First-principles data

| compound | space group | functional | remark | heat of formation [eV atom⁻¹] |
|---|---|---|---|---|
| Sn3As2Se6 | P-3 | PET-MAD-S 1.6 (machine-learned potential) | - | -0.25 |
| ZrTiV3Pt | No. 160 | vdW-DF-C09 | doubtful: it includes the strain energy of another functional's geometry | -0.39 |
| NbRu3O8 | No. 12 | r2SCAN meta-GGA | - | -1.65 |
| LaAuZnBi2 | No. 156 | DFT (PBEsol) | - | -0.42 |
| In2Si2S5O | No. 8 | HSE06 hybrid DFT | - | -0.79 |
| Co5AgAl6 | Cmmm | DFT (PBEsol) | - | -0.48 |
| NaSn2As2 | No. 166 | DFT-LDA | doubtful: it includes the strain energy of another functional's geometry | -0.26 |
| Ca4Au3Sb | No. 139 | r2SCAN meta-GGA | - | -0.91 |
| Mg2PbZnTe4 | No. 6 | SevenNet-l3i5 (machine-learned potential) | - | -0.59 |
| WAlO4 | No. 65 | BEEF-vdW | - | -2.46 |
| Y2AsTe | R-3m | RPA@r2SCAN | - | -1.72 |
| TiTaRu3Al3 | No. 25 | r2SCAN meta-GGA | - | -0.47 |
| HgMoO4 | No. 15 | DFT (PBEsol) | - | -1.51 |
| Al5Pt4Mn | P4/mmm | DFT-LDA | doubtful: it includes the strain energy of another functional's geometry | -0.79 |
| SrAuSe2 | No. 12 | r2SCAN meta-GGA | doubtful: the cells may differ in a second way, such as a distortion that only some of them made, so their differences needn't come from the stated change | -0.94 |
| Sn7Ge5 | No. 8 | PET-OMAD-S (machine-learned potential) | - | 0.08 |
| TiTaCr4 | No. 216 | LAK | doubtful: it includes the strain energy of another functional's geometry | 0.28 |
| Hf4AuGeC2 | No. 187 | rev-vdW-DF2 | doubtful: it includes the strain energy of another functional's geometry | -0.85 |
| ZnInGeAs3 | No. 8 | HSE06 hybrid DFT | doubtful: it includes the strain energy of another functional's geometry | -0.26 |
| Sr3IrC3P2N | No. 6 | SevenNet-l3i5 (machine-learned potential) | - | -0.39 |
| TaNb5N6 | No. 146 | r2SCAN meta-GGA | - | -0.95 |
| Ge6S2SeTe3 | C2/m | TM | doubtful: it includes the strain energy of another functional's geometry | -0.12 |
| ordered Ag2Te0.5Se2.5 | No. 87 | rev-vdW-DF2 | doubtful: it includes the strain energy of another functional's geometry | -0.04 |
| ordered Cd0.25Hg0.25Zn0.5Se | No. 6 | HSE06 hybrid DFT | - | -0.69 |